First-principles data

We ran SevenNet-0 (machine-learned potential) on the (010) facet of ordered W0.25Mo0.75 in Cmmm, orthorhombic (6.7-Å-thick slab) and found that its surface energy σ is 3.1 J/m^2.

We ran PET-OMat-S (machine-learned potential) on the (11-20) surface of InGaAsBi in R3m (4.4 Å film) and found that its surface energy σ is 0.3 J/m^2.

We ran GGA-PBE on the (010) facet of ordered Cd0.5Zn0.5O in Cm, monoclinic (5.1-Å-thick slab) and found that its surface energy σ is 0.8 J/m^2.

When the (110) facet of zirconium tantalum carbide ZrTaC2 in P4/mmm, tetragonal (9.2-Å-thick slab) is calculated with r2SCAN meta-GGA (remark: doubtful: it includes the strain energy of another functional's geometry), the surface energy σ is 1.5 J/m^2.

We ran GGA-PBEsol on the (110) surface of rock-salt TiN in Fm-3m (8.9 Å film) and found that its surface energy σ is 2.9 J/m^2.

We ran GGA-PBEsol on the (11-20) surface of sudburyite (PdSb) in P63/mmc (12.3 Å film) and found that its surface energy σ is 0.9 J/m^2.

We ran DFT-LDA on the (10-10) facet of intermetallic TiNi2Al3 in P-3m1, trigonal (4.8-Å-thick slab) (remark: doubtful: it includes the strain energy of another functional's geometry) and found that its surface energy σ is 1.7 J/m^2.

When the (010) facet of intermetallic BaSrBi in Imm2, orthorhombic (8.0-Å-thick slab) is calculated with GGA-PBEsol (remark: doubtful: it includes the strain energy of another functional's geometry), the surface energy σ is 0.5 J/m^2.

When the (010) facet of ordered PtGe0.5Si0.5 in P21/m, monoclinic (5.5-Å-thick slab) is calculated with GGA-PBEsol (remark: doubtful: it includes the strain energy of another functional's geometry), the surface energy σ is 1.6 J/m^2.

When the (11-20) facet of CSi3 in R3m, rhombohedral (10.2-Å-thick slab) is calculated with GGA-PBEsol, the surface energy σ is 1.0 J/m^2.

We ran r2SCAN meta-GGA on the (11-20) facet of L11 PtCu (6.8-Å-thick slab) (remark: doubtful: it includes the strain energy of another functional's geometry) and found that its surface energy σ is 2.1 J/m^2.

When the (010) facet of intermetallic TaW in Cmme, orthorhombic (9.2-Å-thick slab) is calculated with PET-OMat-S (machine-learned potential), the surface energy σ is 2.7 J/m^2.